Compound; Space group; Case; Method; Remark; Result
N on Si's site with added H near the interface of SiO2 on Si0.75Ge0.25(001) strained to Si; -; distance from interface 1 into the Si0.75Ge0.25: 8.1 Å; r2SCAN; "one site in one model; the passivant doesn't stay bonded at the defect; not checked against measurements"; "E_b (>0 bound) vs. interstitial H at 8.3 Å in Si0.75Ge0.25, E_F = E_VBM(Si0.75Ge0.25) 1.71 eV; dissociation energy to interstitial H 8.3 Å inside the Si0.75Ge0.25, Fermi level at the middle of the Si0.75Ge0.25 band gap 1.92 eV; dissociation energy to interstitial H 8.3 Å inside the Si0.75Ge0.25, Fermi level at the bottom of the Si0.75Ge0.25 conduction band 1.36 eV"
amorphous Ga-Zn oxide (Ga:Zn = 1:1); -; "O atom (bonded to 2 Ga and 1 Zn; 3.75 Å from the defect) at an O vacancy holding one H (charge +1; as H on metal; the missing O was bonded to 2 Ga and 1 Zn; nearest metals Ga at 1.8 Å, Ga at 1.9 Å, Zn at 2.6 Å, Zn at 2.9 Å and Ga at 3.3 Å)"; HSE06 on r2SCAN geometries; "such values missed their lab check; a learned potential made the glass"; ¹⁷O C_Q 5.82 MHz
zinc-blende GaP; F-43m; interstitial Ag, in the lowest form on its migration path; r2SCAN; "a rival form or path lies close; not checked against measurements"; elastic dipole P at charge +1, Fermi level at the valence band maximum, with P_ij = P δ_ij (positive for expansion of the host) 10.0 eV
the reaction Ni(CH2CHCH2)2* → Ni(CH2CHCH2)* + CH2CHCH2* on Al/Ni-terminated NiAl(110) precovered with 6.4 CH3 per nm²; -; 0.94 nm² cell; rev-vdW-DF2; "the barrier may be far too high, as the path may not begin at the reactant's lowest pose; the layer rearranges into a higher form than its reference, and a lower one may exist"; "d_TS(Ni-C), breaking bond 2.72 Å; ν‡ (magnitude of the imaginary frequency, fixed slab) 126 cm⁻¹; Bader charge on the adsorbate in the transition state (net) -0.90 e; ΔZPE‡ (forward) -0.04 eV"
clean InAs(110); -; reaction InCl(g) → InCl* (adsorption of a growth species), 1.57 nm² cell; ωB97M-V//r2SCAN+rVV10; not checked against measurements; energy change on adsorption ΔE -1.43 eV
CaF2(111); -; reaction Ca* + pyridine(g) → Ca(py)* (py = pyridine) at a top Ca atom (originally bonded to 7 F), lateral cell area of 1.52 nm²; HSE06-D3(BJ)//r2SCAN+rVV10; not checked against measurements; ΔE of ligand uptake -0.74 eV
O_i defect in amorphous In-Ga oxide, cation ratio In:Ga = 1:1; -; -; HSE06; "a learned potential made the glass; not checked against measurements; it may sooner change its charge at most sites; a lower hop is often missed"; standard deviation over sites of the lowest single-hop barrier (charge 0, the O-O bond passes to another pair of O) 0.26 eV
solid In2(C6H12NO)2(Me)4 (C6H12NO has SMILES CC([O-])=NC(C)(C)C); -; molecular crystal, space group P-1, hypothetical packing copied from the Al analogue; r2SCAN-D4//rev-vdW-DF2; "the same calculation in rev-vdW-DF2 missed its lab check on differences between like compounds; melting and decomposition are ignored; this method overstates metal-organics' vapor pressures, on average over tenfold"; decimal logarithm of the saturated vapour pressure in Pa at 25 °C 0.2
a-InGaO (In:Ga = 1:5); -; "In atom (with a share of the trapped electrons; neighbours O at 2.12, 2.14, 2.17 and 2.29 Å; nearest metal Ga at 2.66 Å; 1.8 Å from the defect) at an O vacancy (charge 0; the missing O was bonded to 1 In and 2 Ga; nearest metals Ga at 1.5 Å, In at 1.8 Å, Ga at 2.3 Å, Ga at 3.2 Å and Ga at 3.4 Å)"; HSE06 ΔSCF on r2SCAN geometries; "not checked against measurements; a learned potential made the glass"; In 3d core-level binding energy shift relative to the In average in the defect-free film -0.23 eV
surface reaction SiCl4(ads) → SiCl3(ads) + Cl(ads) on Co/Si-terminated CoSi(100) initially covered with PF3 at 3.4 per nm²; -; simulation cell of 1.17 nm² in the surface plane; harmonic transition-state theory on optB88-vdW//rev-vdW-DF2; "the same calculation in rev-vdW-DF2 missed its lab check on clean surfaces' barriers; DFT didn't follow the whole path; may be too fast, as any rise to the separated fragments isn't counted"; "log10 of the rate constant of the forward reaction in s⁻¹ at 200 °C 6.4; log10 of the rate constant of the forward reaction in s⁻¹ at 300 °C 7.4; log10 of the rate constant of the forward reaction in s⁻¹ at 400 °C 8.0"
a regular O atom (as a self-trapping site) near the interface of amorphous Al2O3 on amorphous InGa3Zn2O8; -; 5.8 Å into the amorphous InGa3Zn2O8 from interface 1, at a site bonded to 1 Ga + 2 In, Fermi level at the VBM of amorphous InGa3Zn2O8; HSE06; "one site in one model; not checked against measurements"; E_form in charge state q = 0, referenced to the as-built neutral configuration 0.00 eV
GeH4/GaN(10-10), clean surface; -; undissociated, 1.01 molecules/nm²; r2SCAN+rVV10; at best metastable, as a reacted form is lower in r2SCAN+rVV10; "length of the shortest adsorbate-to-surface H-Ga bond 1.94 Å; largest change in germanium-hydrogen bond length on adsorption 0.046 Å"
trinickel aluminide; Pm-3m; interstitial He (He_i) diffusion, at the top of the highest barrier on the 3D diffusion pathway, 1 Ni and 1 Al neighboring He; r2SCAN; "run without spin, though r2SCAN would give the crystal moments; rough, from a coarse k-mesh"; trace of the relaxation volume tensor 8.9 Å3
single Fe impurity in OSG (SiCOH) with a CH3/Si ratio of 1; -; q = 0, average of the lowest-energy sites of the cells; DD-PBE0 on r2SCAN geometries; "not checked against measurements; the glass is a bond-switching model"; solution energy relative to an isolated Fe atom -0.67 eV
bare C54-TiSi2(001); -; "surface Si atom (bonded to 2 Si and 3 Ti, and to C of the adsorbate; 0.1 Å below the adsorbate-free surface's top heavy atom) beside intact adsorbed CH2, coverage 0.64 per nm²"; r2SCAN ΔSCF on r2SCAN+rVV10 geometries; "its lab check passed, but had no case like this; the thin slab distorts; the surface is metastable, as it has a lower form"; "E_B(Si 2p3/2) (E_F = 0, calibrated to one experimental line) 99.43 eV; Si 2p3/2 binding energy shift relative to the substrate peak 0.45 eV; ΔBE_initial(Si 2p3/2) vs. substrate peak 0.45 eV; final-state (screening) contribution to the Si 2p3/2 binding energy shift from the substrate line 0.00 eV"
bare Rh(111) surface; -; reaction RuCp2 → Ru(C5H5)* + C5H5* (dissociative adsorption), 0.99 nm² slab cell; RPBE//r2SCAN+rVV10; "r2SCAN+rVV10 missed its lab check on barriers; a barrierless path may exist; a higher saddle may lie on the way; a lower path may exist; crowded by its periodic images; its electronic state is in doubt; r2SCAN+rVV10's magnetism here may be an artefact; the saddle covers only a later part of the step; the saddle covers only part of the step; the saddle may be that of another motion"; E_a,rev 0.93 eV
4H-silicon carbide; -; P on the Si site next to a C antisite on the Si site, 4H polytype, charge -1, C1 symmetry, local vibrational mode: the only one found about its light atoms, mainly a stretch of C-P; r2SCAN; "further local modes may be missing; may lie within the host's longitudinal optical band"; "kinetic energy distribution (KED) fraction for one carbon atom 1.71 Å from the defect's phosphorus 0.74; fractional contribution of the defect's phosphorus atom to the kinetic energy of the mode 0.12"
monoclinic ZrO2; P21/c; Ta on Zr's site next to a vacancy of Zr, in its lowest form at each charge; DD-r2SCAN; not checked against measurements; "trace of the relaxation volume tensor for q = -3, E_F at the VBM 4.2 Å3; relaxation volume for q = -3, E_F at the CBM 3.3 Å3; ∂E^f/∂ε_biax, (001) plane, tensile ε > 0, q = -3, E_F = VBM -152 meV/%; strain derivative of the defect formation energy under uniaxial tension along [100], charge state -3, Fermi level at the VBM -140 meV/%"
dehydrated amorphous SiO2 surface exposing strained silicon atoms and bearing 1.4 free OH groups per square nanometer; -; "C atom (in C3H7O; bonded to 3 H and C; one of 2 alike) of reacted iPrOH (split into C3H7O (on Si) and H (on O)), adsorbed at a surface density of 0.69 × 10¹⁴ per cm²"; r2SCAN ΔSCF on r2SCAN+rVV10 geometries; "not checked against measurements; one small patch, and a learned potential made the glass; the surface is metastable, as it has a lower form; other products may be lower"; "core-level C 1s binding-energy shift relative to C bonded to 3 H and C in gaseous iPrOH, a mean over 2 such atoms -0.26 eV; initial-state part of the C 1s shift (relative to C bonded to 3 H and C in gaseous iPrOH, a mean over 2 such atoms) 0.54 eV; final-state (screening) part of the C 1s shift (relative to C bonded to 3 H and C in gaseous iPrOH, a mean over 2 such atoms) -0.80 eV"
In-Ga-Zn oxide (amorphous, 2:1:3 metal atomic ratio); -; "Zn atom (bonded to 4 O; 3.50 Å from the defect) at interstitial H (charge +1; as a hydroxyl; nearest metals Ga at 2.5 Å, In at 2.5 Å, Ga at 2.8 Å, Zn at 2.9 Å and In at 2.9 Å)"; LAK on r2SCAN geometries; "such values missed their lab check; a learned potential made the glass"; ⁶⁷Zn quadrupolar coupling constant C_Q -19.3 MHz
GaMe3 adsorbed on AlN(0001), with three F for every four top Al atoms; -; coverage 1.00 per nm², intact; r2SCAN+rVV10; "not checked against measurements; the slab has an unscreened polarization field; at best metastable, as a reacted form is lower in r2SCAN+rVV10; a bond of the surface opens"; E_ad (negative values indicate attraction to the surface) -2.43 eV
ordered Mg0.5Zn0.5Se; P-4m2; Cu at an interstitial site, ordered alloy; DD-RSH-CAM; "a lower state may be missing; not converged with the cell's size; less sure for a partly filled d or f shell; a charge may not be stable; this method missed its lab check"; "double donor level (2+/1+) above E_v 0.14 eV; double donor level (2+/1+) below E_c 3.61 eV"
beta-gallium oxide; C2/m; Cd on the Ga site, charge-state-specific ground-state geometry; HSE06; "the supercell may bias an open shell's anisotropy; not checked against measurements"; "CTL (0/-1) referenced to the valence band edge, cell volume changed hydrostatically by -1.5% 0.955 eV; CTL (0/-1) referenced to the valence band edge, cell volume changed hydrostatically by +1.5% 0.895 eV; Fermi level above E_V at which the stable charge state changes between 0 and -1, with -2% biaxial strain in the (001) plane 1.006 eV; Fermi level above E_V at which the stable charge state changes between 0 and -1, with +2% biaxial strain in the (001) plane 0.753 eV; CTL (0/-1) referenced to the valence band edge at -1% strain, uniaxial loading along [100] 0.931 eV; CTL (0/-1) referenced to the valence band edge at +1% strain, uniaxial loading along [100] 0.921 eV"
a free-standing (100) film of 6 cation layers cut from polar orthorhombic (Pca21) Hf0.5Zr0.5O2; -; polar axis c, Hf and Zr in alternate planes, at +3% biaxial strain, bare; PBEsol on r2SCAN+rVV10 geometries; "not checked against measurements; it may have no barrier to the lower form; only metastable"; electron potential energy in vacuum outside the positive polar surface minus that outside the negative one -0.43 eV